Q: What does r2SCAN ΔSCF on r2SCAN+rVV10 geometries give for a Si atom (in Cl4Si2; bonded to 2 Cl and Si, and to Si of the surface) of reacted Si2Cl6 (split into Cl4Si2 (on Ni and Si) and 2 × Cl (on Si)) on clean NiSi(010) (Pnma setting, b the shortest axis) (coverage 0.89 per nm²) (remark: its lab check passed, but had no case like this; the thin slab distorts; the surface is metastable, as it has a lower form; other products may be lower)?
A: The core-level Si 2p3/2 binding energy (from the Fermi level, calibrated to one measured line) is 100.92 eV, the core-level Si 2p3/2 binding-energy shift (relative to the substrate's own line) is 1.35 eV, the initial-state part of the Si 2p3/2 shift (relative to the substrate's own line) is 0.93 eV and the final-state (screening) part of the Si 2p3/2 shift (relative to the substrate's own line) is 0.42 eV.

Q: What does r2SCAN ΔSCF on r2SCAN+rVV10 geometries give for a Si atom (in C6H15O3Si; bonded to 3 O, and to O of the surface) of the adsorbed product of the step O-H* + Si(OEt)4 → O-Si(OEt)3* + EtOH on (101) face of alpha-cristobalite SiO2 carrying 4.9 hydroxyls per square nanometre as single silanols (coverage 0.61 per nm²) (remark: its lab check passed, but had no case like this; the product may have lower forms)?
A: The core-level Si 2p3/2 binding energy (from the vacuum level of the adsorbate-free surface, calibrated to one measured line) is 108.27 eV, the core-level Si 2p3/2 binding-energy shift (relative to the substrate's own line) is -0.37 eV, the initial-state part of the Si 2p3/2 shift (relative to the substrate's own line) is -0.35 eV and the final-state (screening) part of the Si 2p3/2 shift (relative to the substrate's own line) is -0.02 eV.

Q: What does PBEsol ΔSCF on r2SCAN+rVV10 geometries give for a Si atom (in C5H16NSi2; bonded to N and 2 C, and to Ru of the surface) of reacted SiMe3(NHSiMe3) (split into C5H16NSi2 (on Ru) and CH3 (on Ru)) on bare Ru(0001) (coverage 0.99 per nm²) (remark: its lab check passed, but had no case like this; other products may be lower)?
A: The core-level Si 2p3/2 binding energy (from the Fermi level, calibrated to one measured line) is 100.13 eV.

Q: What does RPBE ΔSCF on r2SCAN+rVV10 geometries give for a surface Si atom (bonded to 2 Si and 3 Ti, and to N of the adsorbate; level with the adsorbate-free surface's top heavy atom; one of 2 alike) beside intact adsorbed N2O on bare, unpassivated (001) surface of the C54 polymorph of TiSi2 (coverage 0.64 per nm²) (remark: its lab check passed, but had no case like this; the thin slab distorts; the surface is metastable, as it has a lower form; at best metastable, as a reacted form is lower)?
A: The core-level Si 2p3/2 binding energy (from the Fermi level, calibrated to one measured line) is 99.56 eV and the core-level Si 2p3/2 binding-energy shift (relative to the substrate's own line) is 0.48 eV.

Task: estimate the r2SCAN ΔSCF on r2SCAN+rVV10 geometries result for a surface Si atom (bonded to 3 C, and to Mo of the adsorbate; level with the adsorbate-free surface's top heavy atom) beside the adsorbed product of the step Si-H* + MoO2Cl2 → Si-MoO2Cl* + HCl on 4H-SiC(0001):H (one H on every first-layer Si) (coverage 1.02 per nm²) (remark: its lab check passed, but had no case like this; the product may have lower forms).
Answer: core-level Si 2p3/2 binding energy (from the vacuum level of the adsorbate-free surface, calibrated to one measured line) 105.32 eV, core-level Si 2p3/2 binding-energy shift (relative to the substrate's own line) -0.31 eV, initial-state part of the Si 2p3/2 shift (relative to the substrate's own line) -0.14 eV and final-state (screening) part of the Si 2p3/2 shift (relative to the substrate's own line) -0.17 eV

Q: What does r2SCAN ΔSCF on r2SCAN+rVV10 geometries give for a surface Si atom (bonded to 3 Co and 3 Si, and to F of the adsorbate; level with the adsorbate-free surface's top heavy atom) beside reacted SF6 (split into F3S (on Co) and 3 × F (on Si)) on clean CoSi2(111) with the surface stacking sequence Si/Co/Si (coverage 0.91 per nm²) (remark: its lab check passed, but had no case like this; other products may be lower)?
A: The core-level Si 2p3/2 binding energy (from the Fermi level, calibrated to one measured line) is 100.20 eV, the core-level Si 2p3/2 binding-energy shift (relative to the substrate's own line) is 0.81 eV, the initial-state part of the Si 2p3/2 shift (relative to the substrate's own line) is 0.56 eV and the final-state (screening) part of the Si 2p3/2 shift (relative to the substrate's own line) is 0.25 eV.

Q: What does RPBE ΔSCF on r2SCAN+rVV10 geometries give for a Si atom (in ClSi; bonded to Cl, and to 4 Mo of the surface; one of 2 alike) of reacted Si2Cl6 (split into 2 × ClSi (on Mo) and 4 × Cl (on Mo)) on clean Mo(110) surface (coverage 0.89 per nm²) (remark: its lab check passed, but had no case like this; other products may be lower)?
A: The core-level Si 2p3/2 binding energy (from the Fermi level, calibrated to one measured line) is 99.47 eV.

Task: estimate the r2SCAN ΔSCF on r2SCAN+rVV10 geometries result for a surface Si atom (bonded to H, Ge and Si, and to C of the adsorbate; 0.1 Å below the adsorbate-free surface's top heavy atom) beside reacted InMe3 (split into CH3In (on Ge) and 2 × CH3 (on Si)) on Si0.5Ge0.5(100)-(2×1), with one H on each dimer atom (coverage 0.82 per nm²) (remark: its lab check passed, but had no case like this; one random arrangement of the alloy; other products may be lower).
Answer: core-level Si 2p3/2 binding energy (from the vacuum level of the adsorbate-free surface, calibrated to one measured line) 104.28 eV, core-level Si 2p3/2 binding-energy shift (relative to the substrate's own line) 0.33 eV, initial-state part of the Si 2p3/2 shift (relative to the substrate's own line) -0.11 eV and final-state (screening) part of the Si 2p3/2 shift (relative to the substrate's own line) 0.44 eV

Q: What does HSE06 ΔSCF on r2SCAN+rVV10 geometries give for a Si atom (bonded to H and 3 N) of gaseous tris(dimethylamino)silane (SiH(NMe2)3) (isolated molecule)?
A: The core-level Si 2p3/2 binding energy (from the vacuum level, calibrated to one measured line) is 106.21 eV and the core-level Si 2p3/2 binding-energy shift (relative to Si bonded to 4 H in gaseous SiH4) is -0.89 eV.

Task: estimate the HSE06 ΔSCF on r2SCAN+rVV10 geometries result for a surface Si atom (bonded to H and 2 Si, and to O of the adsorbate; 0.1 Å above the adsorbate-free surface's top heavy atom) beside reacted CO2 (inserted into a surface Si-Si bond) on H–Si(100)(2×1) with one Si–H bond per dimer atom (coverage 0.85 per nm²) (remark: other products may be lower).
Answer: core-level Si 2p3/2 binding energy (from the vacuum level of the adsorbate-free surface, calibrated to one measured line) 105.18 eV and core-level Si 2p3/2 binding-energy shift (relative to the substrate's own line) 1.26 eV

Task: estimate the r2SCAN ΔSCF on r2SCAN+rVV10 geometries result for a Si atom (bonded to 3 Cl and Si) of intact adsorbed Si2Cl6 on α-Al2O3 (0001) (hydroxylated, bridging OH: 15.3 nm⁻²) (coverage 0.73 per nm²) (remark: its lab check passed, but had no case like this; partly dissociated, with a bond stretched by over 18%; a bond of the surface opens).
Answer: core-level Si 2p3/2 binding energy (from the vacuum level of the adsorbate-free surface, calibrated to one measured line) 106.44 eV

Task: estimate the PBEsol ΔSCF on r2SCAN+rVV10 geometries result for a Si atom (in C4H10NSi; bonded to N, and to 3 Ir of the surface) of reacted SiH3(NEt2) (split into C4H10NSi (on Ir) and 3 × H (on Ir)) on bare Ir(111) (coverage 0.98 per nm²) (remark: its lab check passed, but had no case like this; other products may be lower).
Answer: core-level Si 2p3/2 binding energy (from the Fermi level, calibrated to one measured line) 99.84 eV

Task: estimate the HSE06 ΔSCF on r2SCAN+rVV10 geometries result for a surface Si atom (bonded to 4 N; 3.0 Å below the surface's top heavy atom; one of 7 alike) of amorphous Si3N4 with 4.3 F and 4.3 NH per nm² (remark: its lab check passed, but had no case like this; one small patch, and a learned potential made the glass; the surface is metastable, as it has a lower form).
Answer: core-level Si 2p3/2 binding energy (from the vacuum level, calibrated to one measured line) 107.08 eV

Task: estimate the PBEsol ΔSCF on r2SCAN+rVV10 geometries result for a Si atom (bonded to 4 F, and to 2 O of the surface) of intact adsorbed SiF4 on amorphous HfO2 with a surface OH density of 6.7 nm⁻² (coverage 0.84 per nm²) (remark: its lab check passed, but had no case like this; one small patch, and a learned potential made the glass).
Answer: core-level Si 2p3/2 binding energy (from the vacuum level of the adsorbate-free surface, calibrated to one measured line) 107.65 eV

Task: estimate the RPBE ΔSCF on r2SCAN+rVV10 geometries result for a Si atom (in C5H16NSi2; bonded to N and 3 C) of reacted SiMe3(NHSiMe3) (split into C5H16NSi2 (on Ru) and CH3 (on Ru)) on clean RuAl(110) (coverage 1.00 per nm²) (remark: its lab check passed, but had no case like this; other products may be lower).
Answer: core-level Si 2p3/2 binding energy (from the Fermi level, calibrated to one measured line) 100.80 eV

Q: What does HSE06 ΔSCF on r2SCAN+rVV10 geometries give for a Si atom (bonded to N and 3 C; one of 4 alike) of gaseous bis(bis(trimethylsilyl)amido)tin (Sn(hmds)2) (isolated molecule)?
A: The core-level Si 2p3/2 binding energy (from the vacuum level, calibrated to one measured line) is 105.60 eV and the core-level Si 2p3/2 binding-energy shift (relative to Si bonded to 4 H in gaseous SiH4) is -1.50 eV.

Q: What does PBEsol ΔSCF on r2SCAN+rVV10 geometries give for a Si atom (in H7NSi3; bonded to 3 H and N, and to 2 W of the surface) of reacted trisilylamine (split into H8NSi3 (on W) and H (on W)) on clean W(110) surface (coverage 0.88 per nm²) (remark: its lab check passed, but had no case like this; other products may be lower)?
A: The core-level Si 2p3/2 binding energy (from the Fermi level, calibrated to one measured line) is 100.48 eV.

Task: estimate the HSE06 ΔSCF on r2SCAN+rVV10 geometries result for a Si atom (bonded to 3 H and N, and to O of the surface) of intact adsorbed SiH3(NiPr2) on clean MgO(100) (coverage 0.71 per nm²) (remark: its lab check passed, but had no case like this).
Answer: core-level Si 2p3/2 binding energy (from the vacuum level of the adsorbate-free surface, calibrated to one measured line) 105.13 eV